DFT results

[r2SCAN+rVV10] tetragonal (P42/nmc) ZrO2 with Nb on 6.25% of the cation sites and N on 3.12% of the anion sites, stress-free, one quasi-random Zr30Nb2O62N2 cell: effective coordination number of N = 2.5, average bond length lav of N = 2.021 Å
[r2SCAN+rVV10] wurtzite AlN alloyed with Mg and Zr at 16.7% and 16.7% of the cation sites, respectively, (0001) film at -1% biaxial strain, one quasi-random Al32Mg8Zr8N48 cell: effective coordination number of N = 3.8, average bond length lav of N = 1.935 Å
[r2SCAN+rVV10] layered hexagonal (held flat) GaN with Ca on 4.17% of the cation sites and Ti on 4.17% of the cation sites, stress-free, one quasi-random Ga44Ca2Ti2N48 cell: effective coordination number of N = 3.6, average bond length lav of N = 1.957 Å
[r2SCAN+rVV10] Mg+Mo co-substituted AlN in the zinc blende structure (cation site fractions: Mg 25%, Mo 8.33%), stress-free, one quasi-random Al32Mg12Mo4N48 cell: effective coordination number of N = 3.7, average bond length lav of N = 1.918 Å
[r2SCAN+rVV10] wurtzite GaN with Ca on 8.33% of the cation sites and Ti on 8.33% of the cation sites, (0001) film at -2% biaxial strain, one quasi-random Ga40Ca4Ti4N48 cell: effective coordination number of N = 3.8, average bond length lav of N = 1.937 Å
[r2SCAN+rVV10] layered hexagonal (held flat) AlN with Ca on 16.7% of the cation sites and Si on 16.7% of the cation sites, stress-free, one quasi-random Al32Ca8Si8N48 cell: effective coordination number of N = 3.8, average bond length lav of N = 1.932 Å
[r2SCAN+rVV10] Ga-substituted wurtzite Al₀.₆₇Sc₀.₃₃N (16.7% cation-site substitution), (0001) film at +1% biaxial strain, one quasi-random Al24Sc16Ga8N48 cell: effective coordination number of N = 3.8, average bond length lav of N = 1.963 Å
[r2SCAN+rVV10] cubic zinc-blende Ga₀.₇₅Sc₀.₂₅N with 8.33% of the cations substituted by La, stress-free, one quasi-random Ga32Sc12La4N48 cell: effective coordination number of N = 3.7, average bond length lav of N = 2.001 Å
[r2SCAN+rVV10] cubic zinc-blende Al₀.₈₃Sc₀.₁₇N with 2.08% of the cations substituted by Gd, stress-free, one quasi-random Al39Sc8GdN48 cell: effective coordination number of N = 3.9, average bond length lav of N = 1.924 Å
[r2SCAN+rVV10] Mg+Hf co-substituted GaN in the zinc blende structure (cation site fractions: Mg 12.5%, Hf 12.5%), stress-free, one quasi-random Ga36Mg6Hf6N48 cell: effective coordination number of N = 3.9, average bond length lav of N = 1.975 Å
[r2SCAN+rVV10] zinc blende Al0.75Sc0.25N with Mg on 12.5% of the cation sites and compensating vacancies on 4.17% of the N sites, stress-free, one quasi-random Al30Sc12Mg6N46 cell: effective coordination number of N = 3.8, average bond length lav of N = 1.942 Å
[r2SCAN+rVV10] Zn+V co-substituted AlN in the zinc blende structure (cation site fractions: Zn 8.33%, V 4.17%), stress-free, one quasi-random Al42Zn4V2N48 cell: effective coordination number of N = 3.9, average bond length lav of N = 1.891 Å
[r2SCAN+rVV10] La-doped layered hexagonal Al₀.₇₅Sc₀.₂₅N (16.7% of cation sites, layers held flat), clamped to the wurtzite phase's (0001) plane at -1% biaxial strain, one quasi-random Al28Sc12La8N48 cell: effective coordination number of N = 3.0, average bond length lav of N = 1.909 Å
[r2SCAN+rVV10] wurtzite AlN alloyed with Sr and Si at 8.33% and 8.33% of the cation sites, respectively, stress-free, one quasi-random Al40Sr4Si4N48 cell: effective coordination number of N = 3.6, average bond length lav of N = 1.886 Å
[r2SCAN+rVV10] wurtzite Al₀.₇₅Sc₀.₂₅N with substitutional Hf (8.33% of cations) and substitutional C (8.33% of anions), stress-free, one quasi-random Al32Sc12Hf4C4N44 cell: effective coordination number of N = 3.8, average bond length lav of N = 1.952 Å, effective coordination number of C = 4.1, average bond length lav of C = 2.034 Å
[r2SCAN+rVV10] Ca+Zr co-substituted GaN in the zinc blende structure (cation site fractions: Ca 16.7%, Zr 16.7%), stress-free, one quasi-random Ga32Ca8Zr8N48 cell: effective coordination number of N = 3.6, average bond length lav of N = 2.000 Å
[r2SCAN+rVV10] wurtzite AlN with Zn on 16.7% of the cation sites and Si on 16.7% of the cation sites, (0001) film at -2% biaxial strain, one quasi-random Al32Zn8Si8N48 cell: effective coordination number of N = 3.7, average bond length lav of N = 1.850 Å
[r2SCAN+rVV10] GaN, layered hexagonal, buckling suppressed by constraint, cation-site dopants Ca (12.5%) and Hf (12.5%), stress-free, one quasi-random Ga36Ca6Hf6N48 cell: effective coordination number of N = 3.7, average bond length lav of N = 2.010 Å
[r2SCAN+rVV10] Al₀.₆₇Sc₀.₃₃N:Ti,C (layered hexagonal, planarity enforced, Ti = 4.17% of cations, C = 4.17% of anions), stress-free, one quasi-random Al30Sc16Ti2C2N46 cell: effective coordination number of N = 4.5, average bond length lav of N = 2.018 Å, effective coordination number of C = 4.7, average bond length lav of C = 2.050 Å
[r2SCAN+rVV10] layered hexagonal (held flat) AlN with Zn on 12.5% of the cation sites and Hf on 12.5% of the cation sites, stress-free, one quasi-random Al36Zn6Hf6N48 cell: effective coordination number of N = 4.4, average bond length lav of N = 1.977 Å
[r2SCAN+rVV10] zinc blende Ga0.75Sc0.25N with Y on 8.33% of the cation sites, stress-free, one quasi-random Ga32Sc12Y4N48 cell: effective coordination number of N = 3.8, average bond length lav of N = 2.000 Å
[r2SCAN+rVV10] La-substituted wurtzite Al₀.₆₇Sc₀.₃₃N (16.7% cation-site substitution), (0001) film at 0% biaxial strain, one quasi-random Al24Sc16La8N48 cell: effective coordination number of N = 3.4, average bond length lav of N = 1.990 Å
[r2SCAN+rVV10] wurtzite AlN alloyed with Ca and Zr at 16.7% and 16.7% of the cation sites, respectively, stress-free, one quasi-random Al32Ca8Zr8N48 cell: effective coordination number of N = 3.5, average bond length lav of N = 1.948 Å
[r2SCAN+rVV10] wurtzite GaN alloyed with Ca and Ge at 25% and 25% of the cation sites, respectively, stress-free, one quasi-random Ga24Ca12Ge12N48 cell: effective coordination number of N = 3.2, average bond length lav of N = 1.945 Å